* gas-phase dissociation Mo(EtCp)2⁻ → Mo(EtCp)⁻ + EtCp: ωB97M-V//ωB97X-D3(BJ) (remark: not checked against measurements) dissociation energy at 0 K 5.06 eV
* P21/c monoclinic phase of Hf0.5Zr0.5O2 with Ga dopants on 6.25% of cation sites and Ta co-dopants on 6.25%, zero pressure, one Hf14Zr14Ga2Ta2O64 SQS: HSE06 (remark: not checked against measurements) mean optical permittivity 4.41